crystal; symmetry; method; result
HfTe4Cl6; P-1; r2SCAN+rVV10; "elastic constant (C44) 11.5 GPa; elastic constant (C55) 13.1 GPa; elastic constant (C66) 7.0 GPa; elastic constant (C14) -1.1 GPa; elastic constant (C15) 5.9 GPa; elastic constant (C16) -1.2 GPa"
TiMo(PO4)3; R3c; r2SCAN+U; "mean Bader basin volume (Ti) 6.7 Å³; mean Bader basin volume (Mo) 9.2 Å³; mean Bader basin volume (P) 2.8 Å³; mean Bader basin volume (O) 16.1 Å³"
SnSb2Te3; P-3m1; r2SCAN+rVV10; "permittivity at 633 nm (ε1) 9.3; permittivity at 633 nm (ε2) 42"
SrYAlSe4; P21/m; r2SCAN+rVV10; "hole mass (along b) 0.26 m_e; hole mass (at 11° from the normal to the ab plane) 2.4 m_e; hole mass (at 11° from a) 3.1 m_e"
RbK3S2; Pmc21; HSE06; "calculated least direct gap 3.41 eV; calculated band gap with spin-orbit coupling 3.40 eV"
MgSbSe2Br; C2/m; r2SCAN+rVV10 shifted to the HSE06 gap; "calculated onset above band gap 0.14 eV; onset of direct absorption at 10 per μm 2.82 eV; direct absorption at 589 nm 0.00 per μm; efficiency of an ideal solar cell 0.5 μm thick by direct absorption 13.6 %"
EuSn2O2(OH)2; P21; HSE06; calculated band gap 0.49 eV
HfPdIn2; P4/mmm; r²SCAN; energy of formation -0.43 eV/atom